First-principles data

Within DFT (PBEsol), rhombohedral Sc<sub>2</sub>Al<sub>3</sub>BN<sub>6</sub> [R3] (biaxial ε<sub>∥</sub> = +2%, (0001) plane) is found to have a lattice parameter a of 5.589 Å, a cell parameter along the c axis of 14.32 Å, a calculated density of 3.418 g/cc, an average nearest-neighbor distance ⟨d<sub>NN</sub>⟩ of 1.812 Å, a minimum first-shell coordination distance d<sub>min</sub> of B of 1.603 Å and a longest B–neighbour distance in the first coordination sphere of 1.735 Å.